Crystal	Symmetry	Functional	Remark	ΔH_mix relative to InGaS3 (R32) and InAlS3 (R32) [meV per atom]
ordered InAl0.5Ga0.5S3	R3	r²SCAN+D4	doubtful: it includes the strain energy of another functional's geometry	-0.635